{"compound": "Ge on In's site with added H near the interface of amorphous HfO2 on amorphous In3GaZn2O8", "system": "3.3 Å into the amorphous In3GaZn2O8 from interface 1", "method": "DFT (r2SCAN)", "remark": "one site in one model; its depth differs with its charge; not checked against measurements", "E_b(H) referenced to H interstitial 6.3 Å inside a-In3GaZn2O8, bound > 0, E_F = E_V of a-In3GaZn2O8 [eV]": -0.20, "E_b (positive if bound) vs. interstitial H 6.3 Å into amorphous In3GaZn2O8, E_F at mid-gap of amorphous In3GaZn2O8 [eV]": -0.20, "hydrogen binding energy with respect to interstitial H 6.3 Å into amorphous In3GaZn2O8 (positive = bound), Fermi level at the conduction-band minimum of amorphous In3GaZn2O8 [eV]": -0.20}